{"compound": "Li2CaCdSb2", "space_group": "Pmc2_1, #26", "method": "r²SCAN", "r2SCAN Eg w/o SOC [eV]": 0.78}
{"compound": "TeSeI2", "space_group": "Cm, #8", "method": "r2SCAN + SOC", "SOC-induced valence-band spin splitting [meV]": 270, "conduction-band spin splitting [meV]": 160, "spin-splitting parameter α of the conduction band [eV Å]": 2.0}
{"compound": "LiBa4U3O12", "space_group": "Im-3m, #229", "method": "r2SCAN+U", "enthalpy of formation [eV per atom]": -3.36}
{"compound": "ScTi2N", "space_group": "Cmmm, #65", "method": "r²SCAN", "modulus of elasticity in shear [GPa]": 74.4, "E-modulus [GPa]": 186, "Poisson's ratio": 0.25, "density [g/cm^3]": 4.25, "modulus of hydrostatic compression [GPa]": 126, "elastic anisotropy index Aᵁ": 0.51}
{"compound": "Tl2Mn2O7", "space_group": "Fd-3m, #227", "method": "r2SCAN+U shifted to the HSE06 gap", "refractive index n (λ → ∞)": 2.71, "ε∞": 7.36, "index of refraction n for 589 nm light": 3.00, "E_onset (direct absorption, α = 1/μm) [eV]": 1.95, "computed excess of the optical onset over the energy gap [eV]": 0.76, "E_onset (direct absorption, α = 10/μm) [eV]": 2.86}
{"compound": "Rb3MnCl6", "space_group": "P2_1/c, #14", "method": "HSE06", "computed lowest direct bandgap [eV]": 1.81}
{"compound": "barium metasilicate", "space_group": "P-1, #2", "method": "r²SCAN", "electron occupation of the 5p subshell per barium atom": 5.9, "VBM-referenced center of mass of the occupied Ba 5p partial DOS [eV]": -10.12, "electron occupation of the 3p subshell per silicon atom": 0.9, "VBM-referenced center of mass of the occupied Si 3p partial DOS [eV]": -3.93, "electron occupation of the 2p subshell per oxygen atom": 5.3, "VBM-referenced center of mass of the occupied O 2p partial DOS [eV]": -2.13}
{"compound": "La7GdO12", "space_group": "I212121", "method": "r²SCAN", "mean atoms-in-molecules (AIM) charge on La [e]": 2.10, "mean atoms-in-molecules (AIM) charge on Gd [e]": 2.12, "mean atoms-in-molecules (AIM) charge on O [e]": -1.40}
{"compound": "PdP3O9", "space_group": "P-1", "method": "r²SCAN", "hole effective mass along the a axis [m_0]": 7.7}
{"compound": "Tl2Ba4Cu2HgO10", "space_group": "I4/mmm, #139", "method": "r²SCAN", "modulus of hydrostatic compression [GPa]": 75.8}
{"compound": "La2MgN2I2", "space_group": "I4/mmm, #139", "method": "r2SCAN+rVV10", "electron density-of-states effective mass [m_0]": 0.71, "effective density of states for electrons at T = 300 K [cm^-3]": 1.5e+19, "energy separation to the next conduction band [eV]": 0.60, "effective mass (holes) [m_0]": 1.0, "hole density-of-states effective mass [m_0]": 2.1, "effective valence band density of states (300 K) [cm^-3]": 7.4e+19}
{"compound": "Ag2VF6", "space_group": "P2_1/c, #14", "method": "r2SCAN+U", "electron occupation of the 4d subshell per silver atom": 9.9, "VBM-referenced center of mass of the occupied Ag 4d partial DOS [eV]": -0.97, "electron occupation of the 3d subshell per vanadium atom": 2.7, "VBM-referenced center of mass of the occupied V 3d partial DOS [eV]": -4.09, "electron occupation of the 2p subshell per fluorine atom": 5.6, "VBM-referenced center of mass of the occupied F 2p partial DOS [eV]": -4.32}
{"compound": "Rb3Be2PaO6", "space_group": "P-3m1, #164", "method": "HSE06", "computed lowest direct bandgap [eV]": 4.25, "computed band gap in the presence of spin-orbit coupling [eV]": 4.26, "computed minimum vertical band gap in the presence of SOC [eV]": 4.26}
{"compound": "Ti5Co6In", "space_group": "Cmmm, #65", "method": "r²SCAN", "electron occupation of the 5p subshell per indium atom": 2.9, "occupied In 5p band centre relative to EF [eV]": -3.43}
{"compound": "Ca5Sn3O", "space_group": "I4/mcm, #140", "method": "r²SCAN", "volume [A^3/atom]": 28.1}
{"compound": "V5Mn4Ru", "space_group": "P4/mmm, #123", "method": "r²SCAN", "average interband ε₂ between 800 and 2500 nm": 36}
{"compound": "SrCaCl2F2", "space_group": "P4/nmm, #129", "method": "r²SCAN", "CBM effective mass [m_0]": 0.62}
{"compound": "LaRhPF", "space_group": "P4/nmm, #129", "method": "r²SCAN", "computed E_gap [eV]": 0.00}
{"compound": "Cs2Ce2HfSe6", "space_group": "C2/m", "method": "r2SCAN+rVV10", "CBM effective mass [m_0]": 1.10}
{"compound": "PaCuP2", "space_group": "I4/mmm, #139", "method": "r²SCAN", "computed band gap in the presence of spin-orbit coupling [eV]": 0.00}
{"compound": "NaLiBa2Cl6", "space_group": "P2_1/c, #14", "method": "HSE06", "computed E_gap [eV]": 7.06}
{"compound": "Bi3GaSe6", "space_group": "Cmc21", "method": "r2SCAN + SOC", "Eg (r2SCAN+SOC) [eV]": 0.83}
{"compound": "SrInAs", "space_group": "P3m1, #156", "method": "r2SCAN+rVV10 shifted to the HSE06 gap", "computed excess of the optical onset over the energy gap [eV]": 0.12, "E_onset (direct absorption, α = 10/μm) [eV]": 1.68, "α_dir(589 nm) [per μm]": 17, "theoretical maximum power conversion efficiency of a 0.5 μm thick solar cell from direct absorption [%]": 18.0}
{"compound": "Ti2Mn3Ge", "space_group": "P63/mmc", "method": "r²SCAN", "plasma frequency ωp [eV]": 2.22, "root-mean-square Fermi velocity [×10⁵ m/s]": 2.16, "λ × ρ0 [×10⁻¹⁶ Ω m²]": 23.0, "lowest Drude plasma frequency [eV]": 1.91, "max. plasma freq. [eV]": 2.73, "ρ × λ (best axis) [×10⁻¹⁶ Ω m²]": 15.7}
{"compound": "BaPdP2", "space_group": "Amm2, #38", "method": "r2SCAN+rVV10", "unscreened Drude plasma energy [eV]": 3.35, "minimum principal-axis bare plasma energy ħω_p,min [eV]": 1.76, "lowest plasmon energy ħω_pl [eV]": 1.18, "above-plasmon transparency window width [eV]": 0.00, "solar absorptivity of the opaque material [%]": 64, "fraction of daylight transmitted by a 10-nm-thick film [%]": 43}
{"compound": "Be(NO3)2·4H2O", "space_group": "I-42d", "method": "HSE06", "computed E_gap [eV]": 5.68}
{"compound": "YMg2Ga9", "space_group": "P4/mmm, #123", "method": "r²SCAN", "N_4d(EF) of Y in states/(eV·Y atom)": 0.58, "N_4s(EF) of Ga in states/(eV·Ga atom)": 0.11, "N_4p(EF) of Ga in states/(eV·Ga atom)": 0.28}
{"compound": "C15H17N3", "space_group": "P-1, #2", "method": "r2SCAN+rVV10", "splitting of the top two valence bands [eV]": 0.02}
{"compound": "Sc2SnP", "space_group": "Cmcm, #63", "method": "r²SCAN", "remark": "metallic, and in good metals electrons carry most of the heat", "K/μ": 1.69, "compressional wave velocity [km/s]": 5.71, "shear sound velocity [km/s]": 3.28, "average sound velocity [km/s]": 3.64, "Debye temperature [K]": 390, "glass limit of κ_lat [W/mK]": 0.88}
{"compound": "FrAu", "space_group": "Cmcm", "method": "r²SCAN", "enthalpy of formation [eV per atom]": -0.31}
{"compound": "Ba3Sr3AuZn2", "space_group": "Imm2, #44", "method": "r²SCAN", "zinc electric field gradient (Vzz) [×10²¹ V/m²]": 1.68, "electric field gradient asymmetry η at the zinc nucleus": 0.85, "magnitude of the Zn quadrupole coupling constant [MHz]": 4.96, "Zn NQR frequency ν_NQR (highest line) [MHz]": 1.34}
{"compound": "Ca2ZrSe4", "space_group": "Pbam, #55", "method": "r2SCAN+rVV10", "calcium electric field gradient (Vzz) [×10²¹ V/m²]": 2.00, "electric field gradient asymmetry η at the calcium nucleus": 0.64, "magnitude of the Ca quadrupole coupling constant [MHz]": 1.97, "Ca NQR frequency ν_NQR (highest line) [MHz]": 0.404, "zirconium electric field gradient (Vzz) [×10²¹ V/m²]": -5.54, "electric field gradient asymmetry η at the zirconium nucleus": 0.07}